Simulation summary

Ba4SiP4 in P-43n, no. 218 by r2SCAN+rVV10 -> bulk modulus 45 GPa
SrAu2Zn4 in P42/mnm by r2SCAN -> bulk modulus 81 GPa
Mg7Ti in Fm-3m, no. 225 by r2SCAN -> bulk modulus 44 GPa
KAsO2 in Pbcm by r2SCAN -> bulk modulus 25 GPa
VCr3 in Immm, no. 71 by r2SCAN -> bulk modulus 113 GPa
WCo2B4 in Immm, no. 71 by r2SCAN -> bulk modulus 333 GPa
Y4InN3 in P63/mmc, no. 194 by r2SCAN -> bulk modulus 118 GPa
BaIn7 in P4/mmm by r2SCAN -> bulk modulus 40 GPa
LaIr2Ga9 in P6/mmm, no. 191 by r2SCAN -> bulk modulus 98 GPa
C3H5CuIN3S in P21/c by r2SCAN+rVV10 -> bulk modulus 15 GPa
MgAg7Al4 in P-3m1, no. 164 by r2SCAN -> bulk modulus 100 GPa
Pr3OsI3 in P21/m by r2SCAN+rVV10 -> bulk modulus 28 GPa
Pd3ZnAl2 in P4/mmm, no. 123 by r2SCAN -> bulk modulus 165 GPa
MgAg5Zn4 in P4/mmm, no. 123 by r2SCAN -> bulk modulus 97 GPa
CuCrSe2 (copper chromium diselenide) in R3m, no. 160 by r2SCAN -> bulk modulus 84 GPa
Nb2Ru6B in Fm-3m, no. 225 by r2SCAN -> bulk modulus 290 GPa
Co3GaC in Pm-3m, no. 221 by r2SCAN -> bulk modulus 220 GPa
Ba5Ga2Al3Ge in P-6m2, no. 187 by r2SCAN -> bulk modulus 35 GPa
beta-silver metavanadate in Cm, no. 8 by r2SCAN -> bulk modulus 89 GPa
ScMn6Sn6 in P6/mmm by r2SCAN -> bulk modulus 65 GPa
Gd4Co3Ga16 in P4/mmm, no. 123 by r2SCAN -> bulk modulus 95 GPa
Sr2ZrTiO6 in Fm-3m, no. 225 by r2SCAN -> bulk modulus 178 GPa
Gd2Te4SO14 in P-1, no. 2 by r2SCAN -> bulk modulus 50 GPa
Sc6O5 in C2/m, no. 12 by r2SCAN -> bulk modulus 166 GPa